Computed values

Compound  Case  Theory  Remark  Result
an O vacancy near the interface of amorphous ZrO2 on amorphous SiO2  2.7 Å into the amorphous SiO2 from interface 2, at a site bonded to 2 Si  TASK  one site in one model; not converged with the cell's size; the same calculation in HSE06 missed its lab check  defect level (+2/0) above EV of a-ZrO2 2.15 eV
interstitial-type O defect near the boundary of non-crystalline ZrO2 on non-crystalline Al2O3  within the a-Al2O3 film, 1.5 Å away from interface no. 1, (1 Al, 3 Zr)-coordinated at net charge +2, (3 Al, 1 Zr)-coordinated at net charge -2  TASK  one site in one model; a metastable level in HSE06; the glass itself may hold the carrier; includes a wider rearrangement of the stack; not converged with the cell's size; the same calculation in HSE06 missed its lab check  defect level (-1/-2) above EV of a-ZrO2 0.09 eV